Calculated properties

Crystal & Symmetry & System & Method & Remark & Result \\
\hline
Ti3Co2Cu2 & I4/mmm & - & WC & doubtful: the run may have ended in a false, metastable or unconverged electronic or spin state & average DOS within approximately ±0.2 eV of the Fermi level 0.886 states/eV per atom; maximum site-projected spin moment 0.001 μ_B \\
Pd2CdIn5 & Amm2 & P = 2 GPa & WC & - & average DOS within approximately ±0.2 eV of the Fermi level 0.327 states/eV per atom \\
Ni2AuAgIn4 & P2/m & - & r2SCAN meta-GGA & - & average DOS within approximately ±0.2 eV of the Fermi level 0.391 states/eV per atom \\
IrGe & P63/mmc & - & SCAN & - & average DOS within approximately ±0.2 eV of the Fermi level 0.342 states/eV per atom; mean Fermi velocity ⟨vF⟩ 8.858 10⁵ m/s \\